Computed values

r²SCAN+rVV10 run on 5-atom In cluster on Ru(0001), with a full layer of H in fcc hollows, minimum-energy surface-parallel geometry finished: shortest In-In distance within the cluster = 3.19 Å, shortest distance to a surface H atom = 2.20 Å, net Bader charge on the cluster = 1.83 e, net Hirshfeld spin moment on the cluster = 0.0 μB, adhesion energy against the free cluster frozen in this shape (positive if bound) = 6.82 eV